Task: estimate the RPBE//rev-vdW-DF2 result for the surface reaction N2H4(ads) → 2 NH2(ads) on Mo(110) with 2.3 preadsorbed acetylacetonate ligands per nm² (1.75 nm² cell, acac: acetylacetonate) (remark: the layer has a lower arrangement that the search missed; any barrier to entering the layer is left out).
Answer: transition-state level on the energy profile, with the gas-phase reactant as zero -0.16 eV

Q: What does LAK on r²SCAN geometries give for an O atom (bonded to 2 Ga and 1 Zn; 3.00 Å from the defect) at an O vacancy (charge +2; the missing O was bonded to 1 Ga and 2 Zn; nearest metals Zn at 2.1 Å, Zn at 2.1 Å, Ga at 2.5 Å, Zn at 2.9 Å and Zn at 3.3 Å) in non-crystalline Ga-Zn oxide of metal composition Ga:Zn = 1:2 (remark: such values missed their lab check; a learned potential made the glass; includes a lasting rearrangement of the glass)?
A: The ¹⁷O quadrupole coupling constant (C_Q) is 5.18 MHz.

Task: estimate the r²SCAN ΔSCF on r²SCAN+rVV10 geometries result for a Ti atom (bonded to 4 Cl, and to 2 O of the surface) of intact adsorbed TiCl4 on hydroxylated (-111) surface of monoclinic ZrO2 with 4.5 bridging OH groups per nm² (coverage 0.75 per nm²) (remark: not checked against measurements; a bond of the surface opens; less sure for a transition metal in a compound).
Answer: Ti 2p3/2 binding-energy shift excluding final-state relaxation, relative to Ti coordinated to 4 Cl in gaseous TiCl4 -0.63 eV

Q: What does r²SCAN with a full core hole give for an O atom (neighbours Ga at 1.88 Å (which has 5 O), Ga at 2.01 Å (6 O), In at 2.17 Å (6 O), In at 2.34 Å (6 O); 2.69 Å from the defect) at an O vacancy (charge +2; the missing O was bonded to 1 In and 2 Ga; nearest metals Ga at 2.1 Å, In at 2.1 Å, Ga at 2.2 Å, Ga at 2.6 Å and Ga at 3.4 Å) in non-crystalline In-Ga oxide of metal composition In:Ga = 1:2 (remark: such values missed their lab check; a learned potential made the glass)?
A: The O K-edge XAS onset shift vs. the same atom in the defect-free structure is 0.03 eV and the O K-edge XANES centroid shift (same atom, with defect minus without) is -0.37 eV.

Q: What does RPBE//rev-vdW-DF2 give for the reaction Ta((CH3)3CN)(HN(CH3)2)(N(CH3)2)(NH2)* → Ta((CH3)3CN)(N(CH3)2)(NH2)* + HN(CH3)2* on N-terminated ε-TaN(10-11)?
A: The reaction barrier measured from the adsorbed reactant is 0.41 eV.

Q: What does PBEsol give for zirconium atoms randomly occupying scandium lattice sites in Al3Sc (space group Pm-3m) (5.8 per 100 lattice sites, or 23% of the Sc sites)?
A: The shortest Zr–Zr distance is 4.05 Å, the d_min(Zr–Sc) is 4.06 Å, the d_min(Zr–Al) is 2.87 Å, the shortest Sc–Sc distance is 4.06 Å, the d_min(Sc–Al) is 2.86 Å and the shortest Al–Al distance is 2.86 Å.

Q: What does HSE06 ΔSCF give for an In atom (bonded to 5 O at 2.00 to 2.47 Å and 1 S at 2.60 Å; bonded to the added S; 0.3 Å into the amorphous SiO2 from the interface) at an O vacancy with added S (charge 0; 0.7 Å into the amorphous InGaZnO4 from the interface) in a stack of a-SiO2 on a-InGaZnO4 (remark: atoms' shifts narrowly missed their lab check; one small model of the interface)?
A: The In 3d core-level shift (CLS) referenced to the same atom in the defect-free cell is -0.05 eV.

Task: estimate the r²SCAN+rVV10//rev-vdW-DF2 result for SiH2I adsorbate on Co/Si-terminated CoSi(100) with a preadsorbed iPr-dad density of 0.6 nm⁻² (1.56 nm² cell, iPr-dad: 1,4-diisopropyl-1,4-diazabutadiene) (remark: the same calculation in rev-vdW-DF2 missed its lab check on clean surfaces; the slab's lower magnetic state isn't used).
Answer: ΔEf (vs. SiH4(g), HI(g), H2(g)) -3.17 eV

Q: What does HSE06 on r²SCAN geometries give for an O atom (bonded to 1 In and 2 Ga; 3.23 Å from the defect) at an O vacancy (charge +2; the missing O was bonded to 2 In and 1 Ga; nearest metals In at 2.2 Å, Ga at 2.8 Å, In at 3.0 Å, Zn at 3.2 Å and Ga at 3.3 Å) in amorphous mixed oxide of indium, gallium and zinc in the atomic proportions 1:3:2 (remark: such values missed their lab check; a learned potential made the glass)?
A: The ¹⁷O quadrupole coupling constant (C_Q) is 5.62 MHz.

Task: estimate the rev-vdW-DF2 result for a cluster of 5 Re atoms on α-cristobalite SiO2(101) terminated by 2.4 OSi(CH3)3 and 2.4 OH groups per square nanometer (lowest form found, unreacted with the surface) (remark: the same calculation in r2SCAN+rVV10 missed its lab check; an atom lies within the surface; may include a change of the surface itself; rests on an intact structure that is metastable against reacting with the surface).
Answer: energy gain per atom on clustering of isolated adatoms (positive if clustering is favourable) 3.91 eV and E_detach (one atom to an isolated adatom) 5.19 eV

Q: What does LDA give for an NbOI2-type monolayer of TaOFCl (F above, Cl below) (in a form with no polar shift, on its own relaxed lattice) (remark: not checked against measurements; it has no polar well)?
A: The energy change on going from the polar form to this one is 0.0 meV per 8-atom cell.

Q: What does PBEsol on HSE06 geometries give for the point defect Ga_P in zincblende GaP (charge 0, spin 1, about C3v symmetry, nucleus: Ga with 3 P at 2.33 to 2.36 Å and 1 Ga at 2.50 Å, 2.5 Å from the atom with the most spin, mean of 3 alike) (remark: the ground state is unsure; the isotropic part lacks core polarization)?
A: The A_iso(⁶⁹Ga) is 158 MHz and the anisotropic part (A∥ − a_iso)/2 of the ⁶⁹Ga hyperfine interaction is 26.5 MHz.

Task: estimate the r2SCAN result for Zn on Al's site in GaAl3P4 (space group P-43m) (an ordered alloy).
Answer: no. of unpaired electrons for defect charge 0 1 and no. of unpaired electrons for defect charge -1 0.0

Task: estimate the r²SCAN+rVV10//rev-vdW-DF2 result for SiF3CH3 adsorbed on Co/Si-terminated CoSi2(110) (remark: the same calculation in rev-vdW-DF2 missed its lab check on binding energies).
Answer: Gibbs adsorption energy within the harmonic approximation at 200 °C and 10 Pa 0.76 eV, Gibbs adsorption energy within the harmonic approximation at 300 °C and 10 Pa 0.98 eV and Gibbs adsorption energy within the harmonic approximation at 400 °C and 10 Pa 1.20 eV

Q: What does dielectric-dependent r²SCAN hybrid on r²SCAN geometries give for P_C at the C core of the basal-plane 90° Shockley partial dislocation in SiC (space group P63mc) (4H polytype, Burgers vector 1/3⟨1-100⟩, line along ⟨11-20⟩, glide plane (0001), core structure: glide set, with the single-period reconstruction, one defect per 12.3 Å of line) (remark: the same calculation in r2SCAN missed its lab check in Si; the clean core has a lower form, which was corrected for; the core shifts or is rebuilt, so it depends on the defects' spacing)?
A: The dislocation binding energy of the defect with charge +1, positive if attractive is 1.79 eV.

Q: What does r²SCAN+rVV10 give for MoO2Cl2 on graphite(0001) (coverage 0.77 per nm², intact)?
A: The nearest nonbonded approach of adsorbate Mo to surface C is 3.85 Å, the largest change in Mo–O bond distance upon adsorption is 0.005 Å and the largest change in Mo–Cl bond distance upon adsorption is 0.005 Å.

Task: estimate the rev-vdW-DF2 result for the reaction Ni(CH3CH(CH2)NCHCHNCH(CH3)CH3)(iPr-dad)* → Ni(iPr-dad)* + CH3CH(CH2)NCHCHNCH(CH3)CH3* on Al-terminated NiAl(100) (iPr-dad: 1,4-diisopropyl-1,4-diazabutadiene) (remark: this method puts whole depositions too far uphill).
Answer: energy of reaction with all species adsorbed separately -1.13 eV

Task: estimate the ωB97M-V/C-PCM//B3LYP-D4 result for aqueous-phase Si–N bond scission by F⁻/NH4⁺ in the SiN_x model cluster Si(NHSiH3)2(OH)-NHSiH3 (3 further explicit waters, etchant at 1 mol/L, its parts already together, associative path) (remark: this method missed its lab check; the change with temperature is unreliable; ωB97M-V's Si-N barriers are far below those from measured etch rates).
Answer: decadic logarithm of the Eyring–Polanyi rate per bond in s⁻¹ at 80 °C with the pre-formed etchant complex at 1 mol dm⁻³ 3.8

Q: What does ωB97X-D3(BJ) give for the reactant complex of the gas-phase abstraction W((CH3)3CN)2(N(CH3)2)2 + CH3 → W(CH3C(CH2)(CH3)N)((CH3)3CN)(N(CH3)2)2 + CH4 (doublet)?
A: The entropy minus the summed entropies of the isolated reactants, all at 1 bar and 298 K is -111.2 J/(mol K), the total Hirshfeld charge of the reactant 1 fragment is 0.00 e and the net spin population (α − β) on the first reactant moiety is 0.04.

Q: What does DD-PBE0 on HSE06 geometries give for the point defect Pd_Ti in rutile (TiO2) (charge -2, spin 1, about D2h symmetry, nucleus: Ti with 6 O at 1.86 to 2.03 Å, 3.53 Å from the atom with the most spin, mean of 4 alike) (remark: hardly checked against measurements for such a metal; much of the isotropic part may be the PAW potential's error; the orbital term is left out, and may be large)?
A: The isotropic part of the ⁴⁷Ti hyperfine tensor is 0.55 MHz.

Task: estimate the r2SCAN result for the V_Al–Cl complex in TiAlN2 (space group I41/amd) (Cl next to 6 N and 3 Ti and 1 Al, one Ti atom moved from its own site to a site of Al).
Answer: closest Cl-N contact 2.18 Å, closest Cl-Ti contact 2.38 Å, closest Cl-Al contact 2.69 Å and d(Cl–V_Ti) with the vacancy at the nearest ideal Ti site 0.56 Å

Q: What does transition-state theory on PBEsol with r²SCAN+rVV10's prefactor give for a lone Mn ad-atom on Cu(110) (remark: the same calculation in r2SCAN+rVV10 missed its lab check on barriers)?
A: The Γ_hop per path in the easiest direction at 25 °C is 3.2e+09 s⁻¹, the Γ_hop per path in the easiest direction at 100 °C is 1.1e+10 s⁻¹ and the Γ_hop per path in the easiest direction at 250 °C is 5e+10 s⁻¹.

Q: What does r²SCAN on r²SCAN+rVV10 geometries give for the reaction B-O + CH3OH → B-OCH3 + H-O of one molecule with one B-O bond in B/P co-doped amorphous silica (3 B and 2 P per 14 Si, Si28B6P4O75 supercell) (lowest found in a search over such bonds) (remark: the same calculation in r2SCAN+rVV10 missed its lab check on reaction energies; the glass is a bond-switching model)?
A: The reaction energy relative to the gas-phase molecule and the pristine glass (negative = exothermic) is -0.55 eV.

Q: What does r²SCAN+rVV10 give for a zero-bias MIM junction of FE Hf0.5Zr0.5O2(001) (Pca2_1) with W(110) on both sides (8 cation planes thick, ordered alloy, bcc W strained to fit the film, abrupt single-domain model, polarization counted from cubic fluorite, polarized from bottom to top, with one added H atom in the bottom electrode, one per 79 Å², neutral cell, planes counted from the interface that the polarization points away from) (remark: not checked against measurements)?
A: The electronic density of states D(EF) in cation layer 7 is 0.0082 per eV per cation and the electronic density of states D(EF) in cation layer 8 is 0.21 per eV per cation.

Task: estimate the r²SCAN+rVV10 result for a surface Ir atom (bonded to 9 Ir, and to C of the adsorbate; 0.1 Å above the adsorbate-free surface's top heavy atom; one of 3 alike) beside intact adsorbed Ir(acac)3 on adsorbate-free Ir (111) facet (coverage 0.63 per nm²).
Answer: shortest Ir–Ir bond 2.67 Å, longest Ir–Ir bond length 2.79 Å and interatomic distance of the Ir-C bond (substrate to adsorbate) 2.17 Å

Task: estimate the RPBE-D3(0) on r²SCAN+rVV10 geometries result for one chlorine atom on suspended defect-free monolayer 1H-MoS2 (where it lands).
Answer: total magnetization 1 Bohr magnetons

Q: What does rev-vdW-DF2 give for the reaction SiICH3* → CH3* + SiI* on Si-terminated ZrSi2(021) (axes c < a < b) (remark: this method missed its lab check)?
A: The reaction barrier measured from the adsorbed reactant is 1.35 eV.

Q: What does rev-vdW-DF2//r²SCAN+rVV10 give for the removal of one surface atom as ZnCl2(g) on surface obtained by adsorbing 3.4 HCl per nm² on bare a-InGaZnO4 (1.16 nm² cell) (remark: not checked against measurements; a rebuilt layer, which a real surface needn't reach; an upper bound; one patch of a glass that a learned potential made)?
A: The removal energy at the easiest site found, with any ligands taken from the surface is 3.49 eV.

Q: What does HSE06 give for the C_Al–Hf_Al complex in alpha-Al2O3 (charge +1, spin 1/2, about C3 symmetry, nucleus: O with 2 Al at 1.77 to 1.80 Å and 1 Hf at 1.99 Å, 2.65 Å from the atom with the most spin, mean of 3 alike) (remark: this charge is never the stable one)?
A: The ¹⁷O HFC principal value Aii (lowest in magnitude) is -3.71 MHz, the ¹⁷O HFC principal value Aii (second largest in magnitude) is -3.75 MHz, the oxygen-17 hyperfine interaction tensor eigenvalue farthest from zero is -12.9 MHz and the A_iso^core(¹⁷O) is 2.02 MHz.

Q: What does LAK on r²SCAN geometries give for an O atom (bonded to 2 Ga and 1 Zn; 2.97 Å from the defect) at interstitial H (charge -1; as H on metal; nearest metals Zn at 1.8 Å, In at 1.9 Å, Ga at 2.6 Å, Ga at 3.0 Å and In at 3.0 Å) in amorphous mixed oxide of indium, gallium and zinc in the atomic proportions 3:2:1 (remark: such values missed their lab check; a learned potential made the glass; usually not the lowest form at this charge)?
A: The ¹⁷O quadrupole coupling constant (C_Q) is 5.32 MHz.

Task: estimate the r2SCAN result for an In atom (with a share of the trapped electrons; neighbours O at 2.14, 2.21, 2.22 and 2.32 Å; nearest metal In at 2.85 Å; 2.85 Å from the defect) at interstitial H (charge -1; as a hydroxyl; nearest metals Zn at 2.5 Å, In at 2.6 Å, In at 2.9 Å, In at 2.9 Å and In at 3.0 Å) in non-crystalline In-Zn oxide of metal composition In:Zn = 5:1 (remark: not checked against measurements; a learned potential made the glass; it may ionize in a larger cell; metals trap two of the electrons, and in HSE06 such forms are almost never as stable as charge +1; without the cell's charged background, about 0.2 eV higher per unit of positive charge; with the core hole its sign may differ).
Answer: ΔEB(In 1s, initial state) with respect to the pristine-film In average 0.52 eV and defect-induced initial-state shift in the In 1s binding energy of the same atom 0.25 eV

Task: estimate the HSE06 on r²SCAN geometries result for an O atom (bonded to 4 Zn; 3.85 Å from the defect) at interstitial H (charge -1; as a hydroxyl; nearest metals Zn at 2.3 Å, Zn at 2.5 Å, Zn at 2.5 Å, Zn at 2.6 Å and Zn at 2.9 Å) in amorphous mixed oxide of indium, gallium and zinc in the atomic proportions 1:1:4 (remark: such values missed their lab check; a learned potential made the glass; metals trap two of the electrons, and in HSE06 such forms are almost never as stable as charge +1; includes a lasting rearrangement of the glass).
Answer: ¹⁷O quadrupole coupling constant (C_Q) 2.85 MHz